Computed values

zinc-blende GaAs (F-43m), interstitial As, charge 0, spin 1/2, about Cs symmetry, nucleus: As with 1 As at 2.38 Å and 3 Ga at 2.38 to 2.59 Å, part of the defect, 2.38 Å from the atom with the most spin; DD-PBE0 on HSE06 geometries; CQ(⁷⁵As) -121 MHz; Voronoi spin population of the atom 0.218 electrons